{"formula": "(10-10) wurtzite gallium nitride surface", "case": "8.3 Å film", "xc": "SevenNet-l3i5 (machine-learned potential)", "E_surf [J m-2]": 1.52}